Computed values

Si(OH)₂F–OSiH₃ + H2O (aqueous Si–O cleavage assisted by H₃PO₄, SiO₂ cluster model), 3 additional explicit water molecules, 1 M etchant, associative mechanism / ωB97M-V/SMD//B3LYP-D4 (remark: this method missed its lab check; the change with temperature is unreliable) / free energy of activation ΔG_act (80 °C, max. rise from reactants or any prior minimum): 68.5 kJ/mol / per-bond log10 TST rate (rate in s⁻¹) for 1 M etchant at T = 80 °C: 2.7 / free energy of activation ΔG_act (160 °C, max. rise from reactants or any prior minimum): 87.2 kJ/mol / per-bond log10 TST rate (rate in s⁻¹) for 1 M etchant at T = 160 °C: 2.4
aqueous cleavage of the Si-N bond of Si(OPO(OH)2)(OH)2-NHSiH3 (a cluster model of nitride in phosphoric acid) by F⁻, 3 additional explicit water molecules, 1 M etchant, associative mechanism / ωB97M-V/SMD//B3LYP-D4 (remark: this method missed its lab check; the change with temperature is unreliable; ωB97M-V's Si-N barriers are far below those from measured etch rates) / free energy of activation ΔG_act (80 °C, max. rise from reactants or any prior minimum): 39.0 kJ/mol / per-bond log10 TST rate (rate in s⁻¹) for 1 M etchant at T = 80 °C: 7.1
oxidative attack of aqueous HO₂⁻ on the Si–Ge bond of the SiF₃–GeH₃ cluster model of SiGe, reactants plus 3 explicit H2O, etchant conc. 1 M, multistep oxidative route / ωB97M-V/SMD//B3LYP-D4 (remark: this method missed its lab check; the change with temperature is unreliable; ωB97M-V's barriers for Ge and SiGe are far above those from measured etch rates) / free energy of activation ΔG_act (80 °C, max. rise from reactants or any prior minimum): 43.5 kJ/mol / per-bond log10 TST rate (rate in s⁻¹) for 1 M etchant at T = 80 °C: 6.4
aqueous Si–H cleavage reaction between HF and Si(OSiH₃)(SiH₃)₂-H (a molecular model of the native oxide layer on Si), 3 additional explicit water molecules, 1 M etchant, associative mechanism / ωB97M-V/SMD//B3LYP-D4 (remark: this method missed its lab check; the change with temperature is unreliable) / free energy of activation ΔG_act (80 °C, max. rise from reactants or any prior minimum): 81.6 kJ/mol / per-bond log10 TST rate (rate in s⁻¹) for 1 M etchant at T = 80 °C: 0.8
the aqueous cleavage of the Si-N bond of Si(NH2)2F-NHSiH3 (a cluster model of silicon nitride) by acid hydrolysis with H3O⁺, 3 further explicit waters, etchant at 1 mol/L, associative path / ωB97M-V/SMD//B3LYP-D4 (remark: this method missed its lab check; the change with temperature is unreliable; probably overstates the barrier, as another protonated group would leave first; ωB97M-V's Si-N barriers are far below those from measured etch rates) / free energy of activation ΔG_act (80 °C, max. rise from reactants or any prior minimum): 36.4 kJ/mol / per-bond log10 TST rate (rate in s⁻¹) for 1 M etchant at T = 80 °C: 7.5 / free energy of activation ΔG_act (160 °C, max. rise from reactants or any prior minimum): 39.7 kJ/mol / per-bond log10 TST rate (rate in s⁻¹) for 1 M etchant at T = 160 °C: 8.2
water-induced Ga–P bond scission in aqueous Ga(OH)₂(H₂O)-PH₂ (a molecular model of GaP), 3 extra explicit H2O, pure water, hydrolysis reaction / ωB97M-V/SMD//B3LYP-D4 (remark: this method missed its lab check; the change with temperature is unreliable; the metal has fewer neighbors than in many solids, so may react far more easily than its film; the metal may hold too few waters; ωB97M-V's barriers on metals are below measured ones) / free energy of activation ΔG_act (80 °C, max. rise from reactants or any prior minimum): 76.8 kJ/mol / log10 of the Eyring rate constant per bond (s⁻¹) in pure water at 80 °C: 1.5 / free energy of activation ΔG_act (160 °C, max. rise from reactants or any prior minimum): 91.8 kJ/mol / log10 of the Eyring rate constant per bond (s⁻¹) in pure water at 160 °C: 1.9
breaking of the Ga-As bond in a cluster model of GaAs, GaCl₂(H₂O)-AsH₂, on reaction with HF in the aqueous phase, 3 added explicit waters, c(etchant) = 1 mol/L, via initial addition of the new group to the metal / ωB97M-V/SMD//B3LYP-D4 (remark: this method missed its lab check; the change with temperature is unreliable; the metal has fewer neighbors than in many solids, so may react far more easily than its film; the metal may hold too few waters; ωB97M-V's barriers on metals are below measured ones) / free energy of activation ΔG_act (80 °C, max. rise from reactants or any prior minimum): 60.3 kJ/mol / per-bond log10 TST rate (rate in s⁻¹) for 1 M etchant at T = 80 °C: 3.9
Si–O bond cleavage in the silicon oxynitride cluster model Si(NHSiH₃)₂(OH)-OSiH₃ by OH⁻ in aqueous solution, 3 additional explicit water molecules, 1 M etchant, associative mechanism / ωB97M-V/SMD//B3LYP-D4 (remark: this method missed its lab check; the change with temperature is unreliable) / free energy of activation ΔG_act (80 °C, max. rise from reactants or any prior minimum): 49.3 kJ/mol / per-bond log10 TST rate (rate in s⁻¹) for 1 M etchant at T = 80 °C: 5.6
the aqueous cleavage of the Si-C bond of Si(OH)3-CH=CH2 (a cluster model of a low-k film, as made or after a plasma) by OH⁻, 3 further explicit waters, etchant at 1 mol/L, associative path / ωB97M-V/SMD//B3LYP-D4 (remark: this method missed its lab check; the change with temperature is unreliable; B3LYP-D4 and ωB97M-V disagree, so the saddle may be misplaced) / free energy of activation ΔG_act (80 °C, max. rise from reactants or any prior minimum): 110.2 kJ/mol / per-bond log10 TST rate (rate in s⁻¹) for 1 M etchant at T = 80 °C: -3.4
aqueous cleavage of the Si-Si bond of Si(OSiH3)(SiH3)2-SiH3 (a cluster model of silicon under its native oxide) by water, 3 additional explicit water molecules, pure water, associative mechanism / ωB97M-V/SMD//B3LYP-D4 (remark: this method missed its lab check; the change with temperature is unreliable; a lower path may exist) / free energy of activation ΔG_act (80 °C, max. rise from reactants or any prior minimum): 116.7 kJ/mol / log10 of the Eyring rate constant per bond (s⁻¹) in pure water at 80 °C: -4.4 / free energy of activation ΔG_act (160 °C, max. rise from reactants or any prior minimum): 130.5 kJ/mol / log10 of the Eyring rate constant per bond (s⁻¹) in pure water at 160 °C: -2.8
aqueous cleavage of the B-O bond of B(OH)2-OSi(OH)3 (a cluster model of borosilicate glass) by two HF, 1 M pre-complexed etchant, +3 explicit H2O, associative route / ωB97M-V/SMD//B3LYP-D4 (remark: this method missed its lab check; the change with temperature is unreliable) / free energy of activation ΔG_act (80 °C, max. rise from reactants or any prior minimum): 58.8 kJ/mol / per-bond log10 TST rate (rate in s⁻¹) for 1 M preassociated etchant at T = 80 °C: 4.2
oxidation of the Ge-Si bond in the SiGe cluster model GeH₃-SiH₃ by aqueous peracetic acid, single-step oxidation in 1 M etchant, 3 extra water molecules treated explicitly / ωB97M-V/SMD//B3LYP-D4 (remark: this method missed its lab check; the change with temperature is unreliable; ωB97M-V's barriers for Ge and SiGe are far above those from measured etch rates) / free energy of activation ΔG_act (80 °C, max. rise from reactants or any prior minimum): 122.9 kJ/mol / per-bond log10 TST rate (rate in s⁻¹) for 1 M etchant at T = 80 °C: -5.3
aqueous reaction of the OH⁻ ion with Sn(OH)₃–OSi(OH)₃ (a molecular model of tin silicate) to cleave the Sn–O linkage, hydrolytic pathway, 1 M etchant, 3 added explicit waters / ωB97M-V/SMD//B3LYP-D4 (remark: this method missed its lab check; the change with temperature is unreliable; rough, as its top isn't a saddle; the metal has fewer neighbors than in many solids, so may react far more easily than its film; the metal may hold too few waters; ωB97M-V's barriers on metals are below measured ones; forms with a further bridge, which can be much lower, were left out) / free energy of activation ΔG_act (80 °C, max. rise from reactants or any prior minimum): 39.9 kJ/mol / per-bond log10 TST rate (rate in s⁻¹) for 1 M etchant at T = 80 °C: 7.0
Si nitride Si-N scission by HF (Si(NH₂)₃-NHSi(NH₂)₃ cluster, aqueous phase), 3 additional explicit water molecules, 1 M etchant, associative mechanism / ωB97M-V/SMD//B3LYP-D4 (remark: this method missed its lab check; the change with temperature is unreliable; probably overstates the barrier, as another protonated group would leave first; ωB97M-V's Si-N barriers are far below those from measured etch rates) / free energy of activation ΔG_act (80 °C, max. rise from reactants or any prior minimum): 53.4 kJ/mol / per-bond log10 TST rate (rate in s⁻¹) for 1 M etchant at T = 80 °C: 5.0
the aqueous cleavage of the Al-N bond of Al(OH)2(H2O)-NHAl(OH)2(H2O) (a cluster model of AlN) by HF, 3 further explicit waters, etchant at 1 mol/L, a path on which the metal first binds the new group / ωB97M-V/SMD//B3LYP-D4 (remark: this method missed its lab check; the change with temperature is unreliable; the metal has fewer neighbors than in many solids, so may react far more easily than its film; the metal may hold too few waters; ωB97M-V's barriers on metals are below measured ones; forms with a further bridge, which can be much lower, were left out) / free energy of activation ΔG_act (80 °C, max. rise from reactants or any prior minimum): 46.2 kJ/mol / per-bond log10 TST rate (rate in s⁻¹) for 1 M etchant at T = 80 °C: 6.0
the aqueous cleavage of the Si-Si bond of Si(SiH3)2(OH)-SiH3 (a cluster model of silicon) by HF2⁻, 2 further explicit waters, etchant at 1 mol/L, associative path / ωB97M-V/SMD//B3LYP-D4 (remark: this method missed its lab check; the change with temperature is unreliable) / free energy of activation ΔG_act (80 °C, max. rise from reactants or any prior minimum): 82.4 kJ/mol / per-bond log10 TST rate (rate in s⁻¹) for 1 M etchant at T = 80 °C: 0.7
rupture of the Si–O bond of the HSQ model compound SiH₂(OH)–OSiH₃ by the OH⁻ anion in aqueous media, 3 additional explicit water molecules, 1 M etchant, associative mechanism / ωB97M-V/SMD//B3LYP-D4 (remark: this method missed its lab check; the change with temperature is unreliable) / free energy of activation ΔG_act (80 °C, max. rise from reactants or any prior minimum): 49.8 kJ/mol / per-bond log10 TST rate (rate in s⁻¹) for 1 M etchant at T = 80 °C: 5.5
Si–O bond cleavage by aqueous OH⁻ in the low-k organosilicate cluster model Si(CH₃)₂(OH)-OSi(OH)₃, 3 additional explicit water molecules, 1 M etchant, associative mechanism / ωB97M-V/SMD//B3LYP-D4 (remark: this method missed its lab check; the change with temperature is unreliable) / free energy of activation ΔG_act (80 °C, max. rise from reactants or any prior minimum): 78.7 kJ/mol / per-bond log10 TST rate (rate in s⁻¹) for 1 M etchant at T = 80 °C: 1.2
the aqueous cleavage of the Sn-O bond of Sn(OH)3-OSn(OH)3 (a cluster model of SnO2) by H2O2 (keeping its O-O bond), 3 further explicit waters, etchant at 1 mol/L, a path on which the metal first binds the new group / ωB97M-V/SMD//B3LYP-D4 (remark: this method missed its lab check; the change with temperature is unreliable; the metal has fewer neighbors than in many solids, so may react far more easily than its film; the metal may hold too few waters; ωB97M-V's barriers on metals are below measured ones; forms with a further bridge, which can be much lower, were left out) / free energy of activation ΔG_act (80 °C, max. rise from reactants or any prior minimum): 49.4 kJ/mol / per-bond log10 TST rate (rate in s⁻¹) for 1 M etchant at T = 80 °C: 5.6
the aqueous cleavage of the Ge-O bond of GeH2(SiH3)-OH (a cluster model of SiGe) by acid hydrolysis with H3O⁺, 3 further explicit waters, etchant at 1 mol/L, associative path / ωB97M-V/SMD//B3LYP-D4 (remark: this method missed its lab check; the change with temperature is unreliable) / free energy of activation ΔG_act (80 °C, max. rise from reactants or any prior minimum): 42.6 kJ/mol / per-bond log10 TST rate (rate in s⁻¹) for 1 M etchant at T = 80 °C: 6.6 / free energy of activation ΔG_act (160 °C, max. rise from reactants or any prior minimum): 57.4 kJ/mol / per-bond log10 TST rate (rate in s⁻¹) for 1 M etchant at T = 160 °C: 6.0
the aqueous oxidation of the Si-Si bond of SiH2(OH)-Si(SiH3)2GeH3 (a cluster model of SiGe) by H2O2, 3 further explicit waters, etchant at 1 mol/L, multistep oxidation / ωB97M-V/SMD//B3LYP-D4 (remark: this method missed its lab check; the change with temperature is unreliable) / free energy of activation ΔG_act (80 °C, max. rise from reactants or any prior minimum): 96.8 kJ/mol / per-bond log10 TST rate (rate in s⁻¹) for 1 M etchant at T = 80 °C: -1.4
aqueous In-P scission with OH⁻ as the etching species (InCl₂(H₂O)-PH₂ cluster for InP), hydrolytic pathway, 1 M etchant, 3 added explicit waters / ωB97M-V/SMD//B3LYP-D4 (remark: this method missed its lab check; the change with temperature is unreliable; the metal has fewer neighbors than in many solids, so may react far more easily than its film; the metal may hold too few waters; ωB97M-V's barriers on metals are below measured ones) / free energy of activation ΔG_act (80 °C, max. rise from reactants or any prior minimum): 102.7 kJ/mol / per-bond log10 TST rate (rate in s⁻¹) for 1 M etchant at T = 80 °C: -2.3
Si(CH₃)(OH)₂–OSi(OH)₃ + H₃PO₄ (aqueous Si–O cleavage, low-k organosilicate cluster model), 3 additional explicit water molecules, 1 M etchant, associative mechanism / ωB97M-V/SMD//B3LYP-D4 (remark: this method missed its lab check; the change with temperature is unreliable) / free energy of activation ΔG_act (80 °C, max. rise from reactants or any prior minimum): 97.8 kJ/mol / per-bond log10 TST rate (rate in s⁻¹) for 1 M etchant at T = 80 °C: -1.6 / free energy of activation ΔG_act (160 °C, max. rise from reactants or any prior minimum): 116.4 kJ/mol / per-bond log10 TST rate (rate in s⁻¹) for 1 M etchant at T = 160 °C: -1.1
aqueous oxidation of the Si-Si bond of Si(OSiH3)3-SiH3 (a cluster model of silicon under its native oxide) by H2O2, single-step oxidation in 1 M etchant, 3 extra water molecules treated explicitly / ωB97M-V/SMD//B3LYP-D4 (remark: this method missed its lab check; the change with temperature is unreliable) / free energy of activation ΔG_act (80 °C, max. rise from reactants or any prior minimum): 127.5 kJ/mol / per-bond log10 TST rate (rate in s⁻¹) for 1 M etchant at T = 80 °C: -6.0
the aqueous cleavage of the B-O bond of [B(OH)3-OSiH3]⁻ (a cluster model of borosilicate glass) by HF with H3O⁺, 3 further explicit waters, etchant at 1 mol/L, its parts already together, dissociative path / ωB97M-V/SMD//B3LYP-D4 (remark: this method missed its lab check; the change with temperature is unreliable) / free energy of activation ΔG_act (80 °C, max. rise from reactants or any prior minimum): 31.2 kJ/mol / per-bond log10 TST rate (rate in s⁻¹) for 1 M preassociated etchant at T = 80 °C: 8.3
breaking of the In-O bond in [In(OH)₃-OSi(OH)₃]⁻ (a model cluster for indium silicate) by HF in aqueous solution, 3 added explicit waters, c(etchant) = 1 mol/L, via initial addition of the new group to the metal / ωB97M-V/SMD//B3LYP-D4 (remark: this method missed its lab check; the change with temperature is unreliable; the metal has fewer neighbors than in many solids, so may react far more easily than its film; the metal may hold too few waters; ωB97M-V's barriers on metals are below measured ones; forms with a further bridge, which can be much lower, were left out) / free energy of activation ΔG_act (80 °C, max. rise from reactants or any prior minimum): 40.9 kJ/mol / per-bond log10 TST rate (rate in s⁻¹) for 1 M etchant at T = 80 °C: 6.8
B-O bond breaking by HF(aq) plus H₃O⁺(aq) in B₂O₃ modeled as a B(OH)₂-OB(OH)₂ cluster, 1 M pre-complexed etchant, +3 explicit H2O, associative route / ωB97M-V/SMD//B3LYP-D4 (remark: this method missed its lab check; the change with temperature is unreliable) / free energy of activation ΔG_act (80 °C, max. rise from reactants or any prior minimum): 60.9 kJ/mol / per-bond log10 TST rate (rate in s⁻¹) for 1 M preassociated etchant at T = 80 °C: 3.9
the aqueous cleavage of the Si-O bond of Si(OSiH3)2F-OSiH3 (a cluster model of SiO2) by OH⁻ with N(CH3)4⁺, 3 further explicit waters, etchant at 1 mol/L, its parts already together, associative path / ωB97M-V/SMD//B3LYP-D4 (remark: this method missed its lab check; the change with temperature is unreliable) / free energy of activation ΔG_act (80 °C, max. rise from reactants or any prior minimum): 53.4 kJ/mol / per-bond log10 TST rate (rate in s⁻¹) for 1 M preassociated etchant at T = 80 °C: 5.0
F⁻ attack on a SiH(SiH₃)₂-GeH₃ cluster representing SiGe with Si–Ge bond rupture in aqueous medium, 3 additional explicit water molecules, 1 M etchant, associative mechanism / ωB97M-V/SMD//B3LYP-D4 (remark: this method missed its lab check; the change with temperature is unreliable; ωB97M-V's barriers for Ge and SiGe are far above those from measured etch rates) / free energy of activation ΔG_act (80 °C, max. rise from reactants or any prior minimum): 102.6 kJ/mol / per-bond log10 TST rate (rate in s⁻¹) for 1 M etchant at T = 80 °C: -2.3
the aqueous cleavage of the Si-O bond of Si(OH)2F-OSi(OH)3 (a cluster model of SiO2) by OH⁻, 4 further explicit waters, etchant at 1 mol/L, associative path / ωB97M-V/SMD//B3LYP-D4 (remark: this method missed its lab check; the change with temperature is unreliable) / free energy of activation ΔG_act (80 °C, max. rise from reactants or any prior minimum): 36.4 kJ/mol / per-bond log10 TST rate (rate in s⁻¹) for 1 M etchant at T = 80 °C: 7.5
breaking of the In-As bond in a cluster model of InAs, InCl₂(H₂O)-AsH₂, on reaction with H₃PO₄ in the aqueous phase, 3 added explicit waters, c(etchant) = 1 mol/L, via initial addition of the new group to the metal / ωB97M-V/SMD//B3LYP-D4 (remark: this method missed its lab check; the change with temperature is unreliable; the metal has fewer neighbors than in many solids, so may react far more easily than its film; the metal may hold too few waters; ωB97M-V's barriers on metals are below measured ones) / free energy of activation ΔG_act (80 °C, max. rise from reactants or any prior minimum): 74.4 kJ/mol / per-bond log10 TST rate (rate in s⁻¹) for 1 M etchant at T = 80 °C: 1.9 / free energy of activation ΔG_act (160 °C, max. rise from reactants or any prior minimum): 92.1 kJ/mol / per-bond log10 TST rate (rate in s⁻¹) for 1 M etchant at T = 160 °C: 1.9
acid attack by aqueous H₃O⁺ that hydrolyzes the Si-N bond of the Si oxynitride model cluster Si(NHSiH₃)(OSiH₃)(OH)-NHSiH₃, 3 additional explicit water molecules, 1 M etchant, associative mechanism / ωB97M-V/SMD//B3LYP-D4 (remark: this method missed its lab check; the change with temperature is unreliable; ωB97M-V's Si-N barriers are far below those from measured etch rates) / free energy of activation ΔG_act (80 °C, max. rise from reactants or any prior minimum): 64.1 kJ/mol / per-bond log10 TST rate (rate in s⁻¹) for 1 M etchant at T = 80 °C: 3.4 / free energy of activation ΔG_act (160 °C, max. rise from reactants or any prior minimum): 82.9 kJ/mol / per-bond log10 TST rate (rate in s⁻¹) for 1 M etchant at T = 160 °C: 3.0